Computed values

At the hybrid DFT (HSE06) level, the (101) surface of Al4CN2O (I-42m, tetragonal) (terminated by a half layer of O, with Al beneath, from the bulk band edges) shows an electron affinity of 2.83 eV. At the DFT (r2SCAN) level, the (110) surface of defect chalcopyrite zinc thiogallate (I-4, tetragonal) (terminated by a half layer of GaS2, with ZnGaS2 beneath, from the bulk band edges) shows an electron affinity of 4.26 eV.